Computed values

With PBE, we obtain for monoclinic ScYSi2O7 in C2, no. 5 (ε_biax = +1.5% in the (001) plane) a cell length a of 6.851 Å, a cell parameter along the b axis of 8.908 Å, a lattice parameter c of 4.670 Å, a mass density of 3.603 g/cm3, an average nearest-neighbour interatomic distance of 1.746 Å and a shortest Sc–X distance (X in the first shell) of 2.144 Å. Calculations on monoclinic WNiO4 in P2/c, no. 13 (under uniaxial strain of +2.4% in the [100] direction, other dimensions fixed) with CHGNet 0.3.0 (machine-learned potential) yield a strain energy of 3.207 meV per atom and a uniaxial tensile stress (negative in compression) of 3.629 GPa. Calculations on rhombohedral ZnCdTe2 in R3m, no. 160 (ε_biax = +2% in the (0001) plane) with LDA (remark: without LO-TO splitting) yield a highest-frequency Γ mode without LO–TO splitting of 183 cm⁻¹. Calculations on cubic NiCoRuHf in F-43m, no. 216 with PBE+rVV10L yield an enthalpy of formation of -0.2 eV per atom. With MACE-MPA-0+D3(BJ) (machine-learned potential), we obtain for trigonal GaIn3Se4 in P3m1, no. 156 (remark: without LO-TO splitting) a highest-frequency Γ mode without LO–TO splitting of 253 cm⁻¹. With PBE, we obtain for tetragonal In2Li4SbAs in P4/mmm, no. 123 (remark: doubtful) a DOS near E_F (about ±0.2 eV) of 0.244 states/eV per atom. Calculations on monoclinic Hf3GeSi2N8 in Pm, no. 6 with PET-MAD-S 1.6 (machine-learned potential) yield an enthalpy of formation of -1.2 eV per atom. With PBEsol, we obtain for tetragonal MoHfC2 in P4/mmm, no. 123 an enthalpy of formation of -0.5 eV per atom. Calculations on monoclinic Zr3Hf3N4 in Cm, no. 8 with PBEsol yield a cell length a of 15.64 Å, a cell parameter along the b axis of 3.211 Å, a lattice parameter c of 5.561 Å, a mass density of 10.36 g/cm3, an average nearest-neighbour interatomic distance of 2.254 Å and a conventional-cell β of 96.83 degrees. With PBE+D3(BJ), we obtain for rhombohedral Zn2AsI in R3m, no. 160 a cell volume per atom of 27 Å^3/atom. Calculations on macedonite (TiPbO3) (at p = 10 GPa) with PBE0 yield a calculated E_gap of 3.4 eV. With MS2, we obtain for HfWN2 in P-6 a DOS near E_F (about ±0.4 eV) of 0.126 states/eV per atom. With LDA, we obtain for Fe2CoNi in P4/mmm (-1.5% biaxial strain in the (001) plane) a DOS near E_F (about ±0.2 eV) of 1.317 states/eV per atom, a mean Fermi velocity ⟨v_F⟩ of 2.190 10⁵ m/s, a spin polarisation of the electronic states near the Fermi level of -75.62 % and a max. atomic spin moment m_s of 2.668 Bohr magnetons. With PET-MAD-S 1.6 (machine-learned potential), we obtain for orthorhombic SnGe7 in Amm2, no. 38 an enthalpy of formation of 0.0 eV per atom. With LDA, we obtain for FeB-type TiSi in Pnma, no. 62 (ε_biax = +3% in the (010) plane) a DOS near E_F (about ±0.2 eV) of 0.378 states/eV per atom. With PBEsol, we obtain for trigonal AlInAsSb in P3m1, no. 156 (+1% uniaxial deformation along [11-20]) a strain energy of 0.599 meV per atom and a uniaxial tensile stress (negative in compression) of 0.646 GPa.